According to r2SCAN, rhombohedral CdGaSbTe [R3m] (+2.25% (0001) biaxial strain, out-of-plane dimension fixed) (remark: without LO-TO splitting) has a highest zone-center phonon frequency of 189 cm⁻¹. At the PBEsol level, trigonal Ga2AlNAs2 [P3m1] (remark: without LO-TO splitting) shows a highest zone-center phonon frequency of 574 cm⁻¹. At the GFN1-xTB (tight binding) level, GeBi4Te7 [P-3m1] (-2.4% uniaxial strain along [11-20]) (remark: without LO-TO splitting) shows a highest zone-center phonon frequency of 197 cm⁻¹. At the HSE06 level, tetragonal Li2GaVO4 [I-4] (remark: without LO-TO splitting) shows a highest zone-center phonon frequency of 706 cm⁻¹.